{"compound": "cadmium carbodiimide", "space_group": "R-3m", "system": "+3.6% [11-20]/[0001] shear strain", "method": "r²SCAN", "E_strained − E_unstrained [meV per atom]": 0.611, "shearing stress (τ) [GPa]": 0.382}
{"compound": "SrCoGaO6", "space_group": "P312", "method": "GGA-PBEsol", "remark": "doubtful: the run may have ended in a false, metastable or unconverged electronic or spin state", "volume [Å³ per atom]": 12.7}